Within DFT-HSE06, monoclinic Al₂Ga₂GeAs₂Se (C2, monoclinic) is found to have a mean interatomic distance between gallium and its 4 nearest neighbouring atoms of 2.490 Å and a mean interatomic distance between aluminum and its 4 nearest neighbouring atoms of 2.471 Å.
TiPtCu (P4/nmm) was studied in DFT-PBEsol, where its K_0 equals 184 GPa.